SiH2(NEt2)2 adsorbed on amorphous HfO2 with 6.7 OH per nm², coverage 0.42 per nm², intact; ωB97M-V//r2SCAN+rVV10 (remark: not checked against measurements; one small patch, and a learned potential made the glass); E_ad (negative values indicate attraction to the surface): -1.44 eV
non-crystalline In–Ga–Zn oxide with [In]:[Ga]:[Zn] = 5:1:3, O vacancy (charge +1; the missing O was bonded to 1 In, 1 Ga and 1 Zn; nearest metals Ga at 1.6 Å, Zn at 1.7 Å, In at 2.3 Å, Zn at 3.4 Å and In at 3.5 Å); LAK on r2SCAN geometries (remark: not checked against measurements; a learned potential made the glass; it may ionize in a larger cell; this form is never the stable one in HSE06); In, Ga and H hyperfine-induced ESR width (SD of the full spectrum about its centre): 48.9 mT; residual In, Ga and H hyperfine-induced ESR width without the dominant nucleus (SD of the full spectrum about its centre): 12.1 mT; spin PR (fraction of the ~170-atom supercell): 0.052
amorphous indium gallium oxide (3:1 In:Ga) with one O replaced by N, charge +1, as N bonded to an O, with O bonded to Ga at 2.01 Å, In at 2.15 Å, and N bonded to Ga at 1.92 Å, Ga at 2.05 Å, In at 2.22 Å; r²SCAN (remark: a learned potential made the glass); d(O–N): 1.507 Å; highest harmonic frequency from a partial Hessian of the defect atoms only: 811 cm⁻¹; net charge on that O (Bader partitioning): -0.90 e; net charge on that N (Bader partitioning): -0.92 e
reaction Ir(EtCp)(chd)(g) + 9/4 (CH3)3CNH2(g) → Ir(s) + 79/8 C2H4(g) + 9/4 HCN(g), chd: 1,3-cyclohexadiene; RPBE//rev-vdW-DF2 (remark: this method missed its lab check, putting depositions too far uphill); ΔE_elec of reaction: 7.80 eV; free energy of reaction, ΔG_r, at 200 °C and a partial pressure of 1 bar for each gas: -0.28 eV; free energy of reaction, ΔG_r, at 300 °C and a partial pressure of 1 bar for each gas: -1.77 eV; free energy of reaction, ΔG_r, at 400 °C and a partial pressure of 1 bar for each gas: -3.24 eV
dissociation of adsorbed AlBr2I into AlBr2* and I* on Al-terminated Al3Ta(110); rev-vdW-DF2 (remark: this method missed its lab check); energy barrier for the surface reaction from the adsorbed initial state: 0.37 eV; E_TS relative to the gas-phase reactant: -2.16 eV
the gas-phase ligand exchange ScBr3 + SiH2Cl2 → ScBr2Cl + SiH2BrCl; CCSD(T)//ωB97X-D3(BJ) (remark: not checked against measurements; its basis overbinds saddles with such heavy atoms, so the barrier is probably too low); activation enthalpy ΔH‡ at 298 K for the singlet pathway from isolated reactants: 9.9 kJ/mol
dissociation of gaseous FeI(CO) into FeI and CO; CCSD(T)//ωB97X-D3(BJ) (remark: not checked against measurements; a ground state's spin is unsure); bond strength (BDE, 0 K): 1.70 eV
gas-phase dissociative ionization e⁻ + SiMe3F → SiMe2F⁺ + CH3 + 2 e⁻; CCSD(T)//ωB97X-D3(BJ) (remark: not checked against measurements); thermochemical reaction threshold ΔE(0 K): 10.83 eV
the reaction Ru(acac)2(CO)2* → Ru(acac)(CO)2* + acac* on Ru(0001) precovered with 1.3 acac per nm², 1.59 nm² cell, acac: acetylacetonate; harmonic transition-state theory on optB88-vdW//rev-vdW-DF2 (remark: the same calculation in rev-vdW-DF2 missed its lab check on clean surfaces' barriers; the barrier may be too high, as the path starts above the reactants' lowest state; the saddle is mainly another motion than the bond's breaking; may be too fast, as any rise to the separated fragments isn't counted); log10 of the forward rate coefficient in s⁻¹ at 200 °C: 2.3; log10 of the forward rate coefficient in s⁻¹ at 300 °C: 4.3; log10 of the forward rate coefficient in s⁻¹ at 400 °C: 5.7
clean Mo(110) surface, reaction Ru(tmm)(CO)3 → Ru(tmm)(CO)2* + CO* (Ru(tmm)(CO)3 = tricarbonyl(trimethylenemethane)ruthenium) at a full inhibitor layer of acetic acid (bound by AcOH → C2H3O* + O* + ½ H2; 3.9 per nm²), 1.54 nm² cell, gas at 10 Pa; transition-state theory on rev-vdW-DF2//r2SCAN+rVV10 (remark: not checked against measurements; from a constrained structure, not a true saddle; the product can fall back, so it assumes a further step that takes 1 s; with estimated vibrations); log₁₀ of the net reaction rate per surface site (s⁻¹) at 150 °C, side reactions ignored: -10.5; log₁₀ of the net reaction rate per surface site (s⁻¹) at 250 °C, side reactions ignored: -10.4; log₁₀ of the net reaction rate per surface site (s⁻¹) at 350 °C, side reactions ignored: -11.2
amorphous Ga-Zn-O with Ga:Zn = 1:1, Ga atom (neighbours O at 1.83, 1.86, 1.86 and 1.87 Å; nearest metal Zn at 2.90 Å; 2.58 Å from the defect) at interstitial H (charge 0; as H on metal; nearest metals Zn at 1.7 Å, Zn at 2.4 Å, Ga at 2.6 Å, Zn at 2.9 Å and Ga at 3.0 Å); HSE06 on r2SCAN geometries (remark: a learned potential made the glass; this method's Ga and In couplings were 30 to 70% too small in two measured radicals; the isotropic part lacks core polarization; this form is never the stable one in HSE06); ⁶⁹Ga Fermi-contact hyperfine constant: -21.4 MHz; ⁶⁹Ga hyperfine tensor principal component with the smallest absolute value: -20.9 MHz; intermediate-magnitude ⁶⁹Ga A-tensor principal component: -21.5 MHz; principal ⁶⁹Ga HFCC (largest in magnitude): -21.7 MHz
amorphous Ga-Zn oxide (Ga:Zn = 1:5), O atom (bonded to 1 Ga and 2 Zn at 1.79 to 1.97 Å), defect-free, quenched sample 2; LAK on r2SCAN geometries (remark: such values missed their lab check; a learned potential made the glass); ¹⁷O quadrupole coupling C_Q (eQV_zz/h): 3.71 MHz
bare anatase TiO2(101), etch step Cl2(g) → Cl (on 1 O) + Cl (on 1 Ti) (Cl2 breaking its Cl-Cl bond), 1.16 nm² cell; HSE06-D3(BJ)//r2SCAN+rVV10 (remark: not checked against measurements); energy barrier from the adsorbed state: 0.89 eV; apparent activation barrier relative to the separated reactants: 0.43 eV; backward reaction barrier: 0.53 eV; overall barrier (largest rise from any state to a later one): 0.89 eV
gaseous RuCl3Br, name: bromotrichlororuthenium; binary-encounter-Bethe (BEB) theory on Hartree-Fock orbitals with an ωB97M-V threshold (remark: not checked against measurements; Hartree-Fock's electronic state may differ from DFT's; a ground state's spin is unsure); total electron-impact ionization cross section at 10 eV: 0.0784 Å²; total electron-impact ionization cross section at 12 eV: 0.646 Å²; total electron-impact ionization cross section at 15 eV: 2.25 Å²; total electron-impact ionization cross section at 20 eV: 6.29 Å²; total electron-impact ionization cross section at 30 eV: 11.7 Å²; total electron-impact ionization cross section at 50 eV: 16.0 Å²
Ru(C4H13N3)(H2O)3³⁺ (aq), octahedral, doublet, ligand bound by 3 amine N; ligand, in any protonation state: diethylenetriamine; ωB97M-V/SMD//B3LYP-D4 with no outer waters; orbital energy of the HOMO: -10.346 eV; LUMO energy level (E_LUMO, potentially a diffuse state): -1.490 eV; implicit solvation energy: -1773.0 kJ/mol; dipole moment relative to the centre of mass: 2.59 D
(110) SrTiO3/BaTiO3 perovskite SL, 3 and 1 cation planes in turn, stress-free, space group Pm, pseudocubic axes a ≤ b; PBEsol on r2SCAN+rVV10 geometries (remark: not checked against measurements); mean Born effective charge Z*_aa of Ti: 6.87 e; mean Ti BEC along b: 6.87 e; average dynamical effective charge of titanium in the c direction: 7.07 e; mean Born effective charge Z*_aa of O: -3.17 e; mean O BEC along b: -3.17 e; average dynamical effective charge of oxygen in the c direction: -3.23 e
scission of surface-bound COOH into surface-bound CO and OH on Rh(111); harmonic transition-state theory on r2SCAN+rVV10//rev-vdW-DF2 (remark: the same calculation in rev-vdW-DF2 missed its lab check on barriers; the slab's lower magnetic state isn't used); log10 of the forward rate coefficient in s⁻¹ at 200 °C: 7.9; log10 of the forward rate coefficient in s⁻¹ at 300 °C: 8.9; log10 of the forward rate coefficient in s⁻¹ at 400 °C: 9.6; log10 of the reverse rate constant in s⁻¹ at 300 °C, per site at unit coverages: 2.4
gas-phase dissociative ionization e⁻ + Sn(acac)2 → Sn(acac) + acac⁺ (rearranged) + 2 e⁻, acac: acetylacetonato; PBE0-D3(BJ)//ωB97X-D3(BJ) (remark: not checked against measurements); thermochemical reaction threshold ΔE(0 K): 11.83 eV
H-terminated GaN(0001)-(2×2) with N adatoms, reaction InCH3(g) → InCH3* (adsorption of a growth species), 1.05 nm² cell; r2SCAN+rVV10 (remark: not checked against measurements; a bond of the slab itself opens); adsorption energy E_ad (more negative means stronger binding): -2.02 eV
amorphous In-Zn oxide (In:Zn = 1:3), O atom (of a hydroxyl; neighbours Zn at 1.98 Å (which has 4 O), Zn at 2.05 Å (4 O), Zn at 2.21 Å (4 O); H at 0.969 Å; 0.97 Å from the defect) at interstitial H (charge +1; as a hydroxyl; nearest metals Zn at 2.4 Å, Zn at 2.4 Å, Zn at 2.5 Å, Zn at 2.9 Å and Zn at 2.9 Å); r²SCAN (remark: such values missed their lab check; a learned potential made the glass); ¹⁷O quadrupole coupling C_Q (eQV_zz/h): -6.02 MHz; electric-field-gradient (EFG) asymmetry η: 0.67
an adlayer of CHC on Si-terminated HfSi(210) (axes b < c < a), 1.07 nm² cell; optB88-vdW//rev-vdW-DF2 (remark: not checked against measurements; at best metastable in rev-vdW-DF2; a forced packing, past saturation); average formation energy per adsorbate with respect to CH4 and H2 gases, 9.4 adsorbates/nm²: 3.70 eV
alpha-quartz SiO2, oxygen interstitial, in its lowest form at each charge; r²SCAN (remark: not checked against measurements); (1-/0) acceptor level above the valence band: 3.09 eV; d(E_T − E_V)/dp, 0/-1 level: -42 meV/GPa; rate of change with pressure of E_C − E_T for the (0/-1) level: 135 meV/GPa
amorphous In2O3, In atom (bonded to 4 O; to 5 O without the defect; 3.34 Å from the defect) at an O vacancy (charge +2; the missing O was bonded to 3 In; nearest metals In at 2.1 Å, In at 2.5 Å, In at 3.3 Å, In at 3.4 Å and In at 3.5 Å); r²SCAN (remark: such values missed their lab check, which had only other elements; a learned potential made the glass; includes a lasting rearrangement of the glass); quadrupole coupling constant C_Q of ¹¹⁵In: 201 MHz; electric-field-gradient (EFG) asymmetry η: 0.51
gas-phase reaction ZnMe(NEtMe) → ZnMe(NHMe) + C2H4; ωB97M(2)//PBE0-D3(BJ) (remark: not checked against measurements); ΔH_rxn at 298 K: 85.8 kJ/mol